First-principles data

When CdCoF₄ in Cmmm (collinear AFM, moments changing sign from one (001) plane to the next) is calculated with HSE03, the maximum spin magnetic moment on a single atom is 2.779 μB.
We ran PBE on HfNiSi₄V in Cmcm and found that its maximum spin magnetic moment on a single atom is 0.250 μB.
We ran PBEsol on Fe₂H₂HfTi in Amm2 (+1.6% (001) biaxial strain) (remark: doubtful) and found that its maximum spin magnetic moment on a single atom is 0.260 μB.
When Mn₄Si₂Zr in P4₂/mnm is calculated with PBE, the maximum spin magnetic moment on a single atom is 0.000 μB.
We ran PW91 on EuIn2Si2 in P4mm and found that its maximum spin magnetic moment on a single atom is 7.017 μB.
When HgMnO₄Pb₂ in P4/mmm is calculated with LAK, the maximum spin magnetic moment on a single atom is 2.806 μB.
We ran SCAN on TiTaO4 in P-421m (-0.75% biaxial strain in the (001) plane) and found that its maximum spin magnetic moment on a single atom is 0.824 μB.
We ran PBE+U on CaMn₂O₇V₂ in Cmc2₁ and found that its maximum spin magnetic moment on a single atom is 4.570 μB.
When InFeF6 in P42nm is calculated with r2SCAN, the maximum spin magnetic moment on a single atom is 4.300 μB.
We ran PBE on Lu₃Ni₂Sn₂ in Pbcm and found that its maximum spin magnetic moment on a single atom is 0.000 μB.
We ran PBE on B₆CoV₉ in I4/m and found that its maximum spin magnetic moment on a single atom is 0.790 μB.
We ran HSE06 on Ge₂SbTe₅V in P3m1 (+1.6% (0001) biaxial strain) and found that its maximum spin magnetic moment on a single atom is 2.115 μB.